{"compound": "ZnGaInO₄", "space_group": "P2/m", "system": "V(Zn)-Al(Zn) pair, Ga and Zn ordered in rows, charge -1, atom: O with 1 Al at 1.82 Å and 2 Ga at 1.93 to 1.94 Å, 1.8 Å from the defect", "method": "HSE06 ΔSCF on r2SCAN geometries", "remark": "such values missed their lab check", "O 1s XPS chemical shift vs. the equivalent site in the defect-free crystal [eV]": -0.35, "O 1s BE shift referenced to the mean over O sites in the pristine host [eV]": -0.08}